Task: estimate the r2SCAN+rVV10 result for Ca₈P₅ in No. 38.
Answer: ρλ product along the least favorable axis 390 ×10⁻¹⁶ Ω m² and spin polarization P of the electric current 100 %

Task: estimate the r²SCAN result for BaSrGa₄ in No. 191.
Answer: mean Ba Bader volume 29.7 Å³, mean Sr Bader volume 21.1 Å³ and mean Ga Bader volume 28.2 Å³

Q: What does r²SCAN give for FeAsP in Pmn21?
A: The hole effective mass along the b axis is 1.7 m₀, the c-axis hole mass m_h,c is 1.8 m₀ and the m_h* along a is 2.6 m₀.

Q: What does r2SCAN+U+rVV10 give for K2NaCrBr6 in P21/c?
A: The Na quadrupolar coupling constant C_Q (absolute value) is 0.257 MHz, the highest NQR transition frequency for Na is 0.140 MHz, the main component V_zz of the EFG tensor at Cr is 0.34 ×10²¹ V/m², the EFG asymmetry (Cr) is 0.73, the Cr quadrupolar coupling constant C_Q (absolute value) is 1.22 MHz and the highest NQR transition frequency for Cr is 0.665 MHz.

Task: estimate the r2SCAN+rVV10 result for Cs₆AgCl₅ in No. 12.
Answer: electron effective mass along [101] 1.3 m₀, electron effective mass along b 1.3 m₀ and electron effective mass along [101̄] 1.7 m₀

Task: estimate the HSE result for Bi₂Ge₂Te₅ in No. 160.
Answer: computed lowest direct bandgap 0.55 eV and computed SOC-corrected band gap 0.00 eV

Q: What does r2SCAN+rVV10 give for RbLiU₂Se₅ in No. 140?
A: The m_e* (∥ ab) is 2.6 m₀ and the electron effective mass m_e* along the c direction is 45 m₀.

Q: What does r²SCAN give for Sc₃InO in No. 221?
A: The L* is 78, the a* value is -8, the CIELAB b* (+ yellow, − blue) is -1 and the C* (CIELAB color) is 8.

Task: estimate the r2SCAN+rVV10 result for CsTi₅Te₈ in No. 12.
Answer: elastic modulus c44 28.5 GPa, elastic modulus c55 23.0 GPa, elastic modulus c66 35.6 GPa, elastic modulus c15 6.6 GPa, elastic modulus c25 2.4 GPa and elastic modulus c35 -1.0 GPa

Task: estimate the r²SCAN result for Sr₂Pd₄In₃Sn in No. 115.
Answer: number of 5s electrons per tin atom in filled states 1.5, occupied Sn 5s band centre relative to E_F -7.45 eV, number of 5p electrons per tin atom in filled states 2.9 and occupied Sn 5p band centre relative to E_F -2.70 eV

Task: estimate the r²SCAN result for ZnInGa in No. 129.
Answer: minimum Zn–Ga interatomic distance 2.68 Å and minimum Zn–In interatomic distance 2.80 Å

Task: estimate the r²SCAN result for Sc₄NbZn₅ in No. 123.
Answer: formation energy per atom -0.31 eV/atom

Task: estimate the r²SCAN result for Pt₆AuGa in No. 123.
Answer: real permittivity ε′ at 633 nm -9.0 and imaginary part of the dielectric function at 633 nm 23

Task: estimate the r²SCAN result for Sc₃PtSn₃ in No. 12.
Answer: average Bader charge of Sc 1.51 e, average Bader charge of Pt -1.84 e and average Bader charge of Sn -0.89 e

Q: What does r2SCAN+U+rVV10 give for LiTlMnCl₆ in No. 149?
A: The largest on-site spin moment (sphere-integrated) is 4.45 Bohr magnetons.

Task: estimate the r²SCAN result for Y2NiPdGa4 in Amm2.
Answer: L* 77, a* value 1, CIELAB b* (+ yellow, − blue) 5 and C* (CIELAB color) 5

Q: What does r2SCAN+rVV10 give for C7H6AuCl3N2 in Cc?
A: The electron effective mass in a direction tilted 9 degrees from the c axis is 1.9 m₀, the electron effective mass along b is 4.5 m₀ and the CB effective mass m_e* at 9° from the a* direction is 7.8 m₀.

Q: What does r2SCAN+rVV10 give for Ag3SnTe4 in I-42m?
A: The wavelength of the reflectance dip is 560 nm and the dip reflectance is 19 %.

Q: What does r2SCAN+rVV10 give for In₂Te₃ (indium sesquitelluride) in No. 164?
A: The main component V_zz of the EFG tensor at In is 4.73 ×10²¹ V/m², the EFG asymmetry (In) is 0.00, the In quadrupolar coupling constant C_Q (absolute value) is 88.3 MHz and the highest NQR transition frequency for In is 14.7 MHz.

Task: estimate the r2SCAN+rVV10 result for RbSn₃Cl₇ in No. 12.
Answer: E_hull 79 meV/atom, cohesive energy per atom 3.22 eV/atom, density 3.69 g/cc and DFT+SOC formation energy -1.357 eV/atom

Task: estimate the r2SCAN shifted to the HSE06 gap result for Na₄AgPd₃O₈ in No. 12.
Answer: long-wavelength refractive index 2.54, electronic contribution to the dielectric constant 6.48, refractive index at a wavelength of 589 nm 3.28, optical anisotropy Δn in the long-wavelength limit 0.570, 589 nm birefringence 1.835 and absorption threshold for vertical transitions at α = 1 μm⁻¹ 2.04 eV

Q: What does r²SCAN give for BaY₂Mg₃ in No. 123?
A: The main component V_zz of the EFG tensor at Ba is -12.4 ×10²¹ V/m², the EFG asymmetry (Ba) is 0.00, the Ba quadrupolar coupling constant C_Q (absolute value) is 70.8 MHz, the highest NQR transition frequency for Ba is 35.4 MHz, the main component V_zz of the EFG tensor at Y is 3.13 ×10²¹ V/m² and the EFG asymmetry (Y) is 0.00.

Task: estimate the r²SCAN result for CuAlGe2S6 in C2/c.
Answer: formation energy per atom -0.54 eV/atom

Task: estimate the r2SCAN shifted to the HSE06 gap result for SrHgO₂ in No. 166.
Answer: long-wavelength refractive index 1.91, electronic contribution to the dielectric constant 3.66, refractive index at a wavelength of 589 nm 1.97, optical anisotropy Δn in the long-wavelength limit 0.319, 589 nm birefringence 0.359 and Abbe number V_d 24